Computed values

We ran r2SCAN+SOC on Ta5Rh4Pd (101) (space group P4/mmm) (8.4 Å film) (remark: doubtful: it includes the strain energy of another functional's geometry) and found that its surface energy σ is 2.75 J m⁻². When the (100) surface of LaAu2GaSi (space group P4/nmm) (4.3 Å film) is calculated with r2SCAN+D3(BJ), the surface energy σ is 1.40 J m⁻². We ran HSE06 hybrid DFT on hexagonal nickel nitride (11-20) (6.8 Å film) (remark: doubtful: it includes the strain energy of another functional's geometry) and found that its surface energy σ is 1.88 J m⁻². When CaTl2I4 (100) (space group C2/m) (6.5 Å film) is calculated with optB88-vdW (remark: doubtful: it includes the strain energy of another functional's geometry), the surface energy σ is 0.19 J m⁻². When Ti2CO (110) (space group I4_1/amd) (9.0 Å film) is calculated with vdW-DF2 (remark: doubtful: it includes the strain energy of another functional's geometry), the surface energy σ is 2.42 J m⁻². When Sc2SbSe (11-20) (space group P-6m2) (9.8 Å film) is calculated with HSE06 hybrid DFT (remark: doubtful: it includes the strain energy of another functional's geometry), the surface energy σ is 0.93 J m⁻². When LaSc2NO2 (11-20) (space group P-3m1) (9.7 Å film) is calculated with MS0 (remark: doubtful: it includes the strain energy of another functional's geometry), the surface energy σ is 1.93 J m⁻². When NbNi8 (100) (space group I4/mmm) (7.5 Å film) is calculated with MACE-MPA-0 (machine-learned potential), the surface energy σ is 2.42 J m⁻². We ran PET-OMat-S (machine-learned potential) on the (11-20) surface of CoAu2AgIn (space group P3m1) (6.5 Å film) (remark: doubtful: the cells may differ in a second way, such as a distortion that only some of them made, so their differences needn't come from the stated change) and found that its surface energy σ is 0.79 J m⁻². When ScRu4Sn6 (001) (space group I-42m) (14.6 Å film) is calculated with SevenNet-l3i5 (machine-learned potential), the surface energy σ is 1.00 J m⁻². When Ca2Mn2P2N (010) (space group C2/m) (7.4 Å film) is calculated with DFT (PBEsol), the surface energy σ is 1.71 J m⁻². When InSbSe2 (10-10) (space group R-3m) (7.2 Å film) is calculated with DFT (PBEsol), the surface energy σ is 0.32 J m⁻².